Simulation summary

With r2SCAN meta-GGA, we obtain for CaPd<sub>2</sub>GeSi (space group I4mm) a density of states within about 0.2 eV of the Fermi energy of 0.496 states/eV per atom.
Calculations on a neutral Ni<sub>Sc</sub> center in ScNi<sub>3</sub>B<sub>2</sub> (space group Imma) (36-atom cell, from the pure elements) with MACE-MPA-0 (machine-learned potential) yield a defect formation energy of 1.94 eV.
Calculations on the (10-10) facet of Sc<sub>6</sub>PtTe<sub>2</sub> (space group P-62m) (20.1 Å film) with HSE06 hybrid DFT (remark: doubtful: it includes the strain energy of another functional's geometry) yield a surface energy γ of 0.81 J m-2.
With DFT-LDA, we obtain for a Br<sub>S</sub> center in a sheet of YSI (1 in 12) (remark: doubtful: it includes the strain energy of another functional's geometry) an energy of substitution of 1.11 eV.
Calculations on VNiGa (space group P6<sub>3</sub>/mmc) with rMS-RPBEl (remark: doubtful: it includes the strain energy of another functional's geometry) yield a formation enthalpy of -0.33 eV/atom.
Calculations on an Y<sub>V</sub> center in barium orthovanadate (Ba<sub>3</sub>V<sub>2</sub>O<sub>8</sub>) (space group R-3m) (1 in 4) with r2SCAN+rVV10 (remark: doubtful: it includes the strain energy of another functional's geometry) yield an energy of substitution of 4.33 eV.
With SevenNet-0 (machine-learned potential), we obtain for Sc4CuAg3O8 (space group Imm2) an atomic volume of 13.9 Å3/atom.
Calculations on Tl<sub>4</sub>ZnHgSn<sub>2</sub>S<sub>8</sub> (space group P2) with PET-OMat-S (machine-learned potential) yield a formation enthalpy of -0.41 eV/atom.
Calculations on Sr<sub>3</sub>Zr<sub>2</sub>PbO<sub>9</sub> (space group P-3m1) with MACE-MPA-0 (machine-learned potential) yield a highest Γ-point phonon frequency of the simulation cell of 780.8 cm-1.
Calculations on a Pt<sub>Au</sub> center in delta-AuSn (space group P6<sub>3</sub>/mmc) (1 in 16) with DFT (PBEsol) yield a density of states within about 0.4 eV of the Fermi energy of 0.340 states/eV per atom.
With r2SCAN meta-GGA, we obtain for the (101) surface of Mg2Pt (space group I4/mcm) (10.5 Å film) a work function Φ of 3.84 eV.
With DFT (PBEsol), we obtain for CaMgLa<sub>4</sub>S<sub>6</sub> (space group P2/m) a density of states within about 0.4 eV of the Fermi energy of 0.367 states/eV per atom.